Computed values

[r2SCAN meta-GGA] orthorhombic AlFeNb [Imma]: logarithmic volume derivative of the magnetic moment = 1.40, bulk modulus B = 161 GPa
[r2SCAN meta-GGA] orthorhombic ZnCo3Y4 [Pmm2]: logarithmic volume derivative of the magnetic moment = 1.17, bulk modulus B = 62.3 GPa